## aniline adsorbed on amorphous SiO2 with 4.1 F per nm², coverage 0.69 per nm², intact
r2SCAN+rVV10 results
remark: one small patch, and a learned potential made the glass; the surface is metastable, as it has a lower form
shortest adsorbate-surface H(ads)···F(surf) contact (non-bonded): 2.29 Å

## atomic H adsorbed on fluorinated α-Al2O3(0001), with 15.3 bridging F per nm², coverage 0.73 per nm²
r2SCAN+rVV10 results
shortest adsorbate-surface H(ads)···F(surf) contact (non-bonded): 2.90 Å